DFT results

BVS4 in I-4 / PET-OMat-S (machine-learned potential) / C44: 15.75 GPa / isotropic Poisson ratio (VRH): 0.225 / speed of sound (longitudinal, polycrystalline): 3.968 km s⁻¹ / shear sound speed (polycrystalline): 2.364 km s⁻¹ / Debye temperature (elastic): 279.4 K
lanthanum hafnium zirconium oxide (La4Hf2ZrO12) in No. 148 / MACE-MPA-0 (machine-learned potential) / C44: 72.22 GPa / maximum phonon frequency at Γ (simulation cell): 703.4 cm^-1 / E_mix (ref. La4Zr3O12 and La4Hf3O12, both R-3): 2.575 meV/atom / isotropic Poisson ratio (VRH): 0.287 / speed of sound (longitudinal, polycrystalline): 5.622 km s⁻¹ / shear sound speed (polycrystalline): 3.072 km s⁻¹
MoSiC2 in R3m / PET-OMat-S (machine-learned potential) / C44: 57.23 GPa
ordered In0.75Ga0.25Se in No. 156 / PET-OMat-S+D3(BJ) (machine-learned potential) / C44: 7.16 GPa / isotropic Poisson ratio (VRH): 0.292
Na2BaMgN2O8 in No. 147 / DFT-PBE / C44: 41.17 GPa / maximum phonon frequency at Γ (simulation cell): 1038 cm^-1 / isotropic Poisson ratio (VRH): 0.261 / speed of sound (longitudinal, polycrystalline): 5.735 km s⁻¹ / shear sound speed (polycrystalline): 3.263 km s⁻¹ / Debye temperature (elastic): 474.9 K
Sn2CGe in No. 186 / PET-OMat-S (machine-learned potential) / C44: 30.51 GPa / isotropic Poisson ratio (VRH): 0.298 / Vickers hardness HV from an empirical formula: 4.387 GPa / speed of sound (longitudinal, polycrystalline): 4.147 km s⁻¹ / shear sound speed (polycrystalline): 2.226 km s⁻¹ / Debye temperature (elastic): 261.0 K
Ti2VCN2 in P-3m1 / PET-OMAD-S (machine-learned potential) / C44: 189.8 GPa / isotropic Poisson ratio (VRH): 0.252 / speed of sound (longitudinal, polycrystalline): 9.423 km s⁻¹ / shear sound speed (polycrystalline): 5.428 km s⁻¹ / Debye temperature (elastic): 857.0 K
ordered GeS1.5Se0.5 in No. 166 / DFT (r2SCAN) / C44: 30.37 GPa / isotropic Poisson ratio (VRH): 0.248 / speed of sound (longitudinal, polycrystalline): 4.883 km s⁻¹ / shear sound speed (polycrystalline): 2.827 km s⁻¹ / Debye temperature (elastic): 341.4 K
ordered Ga0.5Al0.5Sb0.25As0.75 in No. 156 / PET-MAD-S 1.6 (machine-learned potential) / C44: 30.63 GPa / maximum phonon frequency at Γ (simulation cell): 373.7 cm^-1
SnSi2CGe2 in No. 156 / SevenNet-0 (machine-learned potential) / C44: 26.54 GPa
Fe-Co-Pt compound Fe3Co2Pt in No. 123 / SevenNet-0 (machine-learned potential) / C44: 85.87 GPa / isotropic Poisson ratio (VRH): 0.315 / speed of sound (longitudinal, polycrystalline): 4.420 km s⁻¹ / shear sound speed (polycrystalline): 2.295 km s⁻¹ / Debye temperature (elastic): 332.4 K
InGaAlAs3 in P3m1 / PET-OMat-S (machine-learned potential) / C44: 29.12 GPa